First-principles data

| Compound | Symmetry | System | Functional | Remark | Total magnetic moment per atom [μ_B/atom] | observed |
|---|---|---|---|---|---|---|
| intermetallic FeCo2Pd | P4/mmm, no. 123 | - | LDA | - | 1.60 | - |
| NaMnF4 (sodium manganese fluoride) | P21/c, no. 14 | - | PBE | - | 0.67 | - |
| Co3TeO6 | R-3 | - | PBEsol | - | 0.90 | - |
| CrB-type NdGa | - | +2% (010) biaxial strain | PBE | - | 1.76 | - |
| SbVSe4 | P-6m2, no. 187 | uniaxially strained by +1% along [11-20], zero transverse strain | PBE+D3(BJ) | - | 0.15 | - |
| L12 Fe3Pt | - | - | r²SCAN+rVV10 | - | 2.27 | saturation moment per atom = 2.24 μB (Cu3Au type, 0 K, ordered state) |
| full-Heusler MnNi2Sn | - | - | PBE | - | 1.02 | saturation moment per atom = 1.05 μB (L2_1 Heusler) |
| VMoN2 (vanadium molybdenum nitride) | P4/mmm, no. 123 | - | PBEsol | doubtful | 0.06 | - |